{"compound": "YPt2B", "space_group": "P6222, no. 180", "method": "r²SCAN, for the best-conducting or the mean polarisation", "lowest plasmon energy ħω_p (highest-conductivity or averaged polarization) [eV]": 12.06}
{"compound": "LiInI", "space_group": "Cmcm", "method": "r²SCAN+rVV10, for the best-conducting or the mean polarisation", "lowest plasmon energy ħω_p (highest-conductivity or averaged polarization) [eV]": 3.67}
{"compound": "SrNi2Ge", "space_group": "Cmcm, no. 63", "method": "r²SCAN, for the best-conducting or the mean polarisation", "remark": "above a zero of ε1 at 4.54 eV that is too damped to count", "lowest plasmon energy ħω_p (highest-conductivity or averaged polarization) [eV]": 12.18}
{"compound": "LiRhGa2", "space_group": "Fm-3m, no. 225", "method": "r²SCAN, for the best-conducting or the mean polarisation", "remark": "above a zero of ε1 at 2.12 eV that is too damped to count", "lowest plasmon energy ħω_p (highest-conductivity or averaged polarization) [eV]": 13.76}
{"compound": "YCI", "space_group": "C2/m, no. 12", "method": "r²SCAN, for the best-conducting or the mean polarisation", "lowest plasmon energy ħω_p (highest-conductivity or averaged polarization) [eV]": 2.30}
{"compound": "SrNiSi2", "space_group": "Cmcm", "method": "r²SCAN, for the best-conducting or the mean polarisation", "remark": "above a zero of ε1 at 2.02 eV that is too damped to count", "lowest plasmon energy ħω_p (highest-conductivity or averaged polarization) [eV]": 14.72}
{"compound": "LuNiIn4", "space_group": "Cmcm, no. 63", "method": "r²SCAN, for the best-conducting or the mean polarisation", "lowest plasmon energy ħω_p (highest-conductivity or averaged polarization) [eV]": 12.41}
{"compound": "LiSn", "space_group": "P4/mmm, no. 123", "method": "r²SCAN, for the best-conducting or the mean polarisation", "lowest plasmon energy ħω_p (highest-conductivity or averaged polarization) [eV]": 12.99}
{"compound": "ScCrC2", "space_group": "P63/mmc", "system": "wavelength: 633, thickness: 10", "method": "PBE, for the best-conducting or the mean polarisation", "lowest plasmon energy ħω_p (highest-conductivity or averaged polarization) [eV]": 11.02}
{"compound": "Ba3Pt4Sb2", "space_group": "P-62m", "method": "r²SCAN+rVV10, for the best-conducting or the mean polarisation", "remark": "above a zero of ε1 at 1.80 eV that is too damped to count", "lowest plasmon energy ħω_p (highest-conductivity or averaged polarization) [eV]": 3.67}
{"compound": "YTa2O6", "space_group": "Pmn21, no. 31", "method": "r²SCAN, for the best-conducting or the mean polarisation", "lowest plasmon energy ħω_p (highest-conductivity or averaged polarization) [eV]": 1.90}
{"compound": "PdGaAl", "space_group": "F-43m, no. 216", "method": "r²SCAN, for the best-conducting or the mean polarisation", "remark": "above a zero of ε1 at 2.80 eV that is too damped to count", "lowest plasmon energy ħω_p (highest-conductivity or averaged polarization) [eV]": 16.11}
{"compound": "RbCuAu2", "space_group": "P6/mmm", "method": "r²SCAN+rVV10, for the best-conducting or the mean polarisation", "lowest plasmon energy ħω_p (highest-conductivity or averaged polarization) [eV]": 5.76}
{"compound": "Ba3VPt4", "space_group": "I-43m, no. 217", "system": "wavelength: 633, thickness: 10", "method": "r²SCAN, for the best-conducting or the mean polarisation", "lowest plasmon energy ħω_p (highest-conductivity or averaged polarization) [eV]": 9.55}
{"compound": "Hg2AuNbF6", "space_group": "P-31m", "method": "r²SCAN, for the best-conducting or the mean polarisation", "lowest plasmon energy ħω_p (highest-conductivity or averaged polarization) [eV]": 3.16}
{"compound": "CaRh2PtB2", "space_group": "Cmmm, no. 65", "method": "r²SCAN, for the best-conducting or the mean polarisation", "lowest plasmon energy ħω_p (highest-conductivity or averaged polarization) [eV]": 12.29}
{"compound": "Cu3Al5", "space_group": "F-43m, no. 216", "method": "r²SCAN, for the best-conducting or the mean polarisation", "remark": "above a zero of ε1 at 2.10 eV that is too damped to count", "lowest plasmon energy ħω_p (highest-conductivity or averaged polarization) [eV]": 16.93}
{"compound": "Ti2AuN MAX phase", "method": "r²SCAN+rVV10, for the best-conducting or the mean polarisation", "lowest plasmon energy ħω_p (highest-conductivity or averaged polarization) [eV]": 13.04}
{"compound": "Ca2Al5Si", "space_group": "P4/mmm, no. 123", "system": "wavelength: 532, thickness: 10", "method": "PBEsol, for the best-conducting or the mean polarisation", "lowest plasmon energy ħω_p (highest-conductivity or averaged polarization) [eV]": 14.06}
{"compound": "CaRhO3", "space_group": "Cmcm", "system": "wavelength: 633, thickness: 10", "method": "PBEsol, for the best-conducting or the mean polarisation", "lowest plasmon energy ħω_p (highest-conductivity or averaged polarization) [eV]": 6.34}
{"compound": "Al6PbSi4", "space_group": "R-3c, no. 167", "method": "r²SCAN, for the best-conducting or the mean polarisation", "lowest plasmon energy ħω_p (highest-conductivity or averaged polarization) [eV]": 16.08}
{"compound": "Mg4Pt4Ga", "space_group": "I4/mmm, no. 139", "system": "wavelength: 633, thickness: 10", "method": "PBE, for the best-conducting or the mean polarisation", "lowest plasmon energy ħω_p (highest-conductivity or averaged polarization) [eV]": 16.45}
{"compound": "ScGe", "space_group": "Cmcm", "method": "r²SCAN, for the best-conducting or the mean polarisation", "remark": "above a zero of ε1 at 1.34 eV that is too damped to count", "lowest plasmon energy ħω_p (highest-conductivity or averaged polarization) [eV]": 16.08}
{"compound": "B2 YCu", "method": "r²SCAN, for the best-conducting or the mean polarisation", "lowest plasmon energy ħω_p (highest-conductivity or averaged polarization) [eV]": 10.30}